Task: estimate the DFT (r2SCAN) result for tetragonal Sr$_4$TiMo$_3$O$_{12}$ (P4/mmm, #123) (wavelength: 633, thickness: 10).
Answer: CIELAB a* 8, b* 86, C* 87, solar absorptance of a flat surface 52 %, luminous transmittance in daylight (10 nm film) 84 % and hyperbolic bandwidth 0.42 eV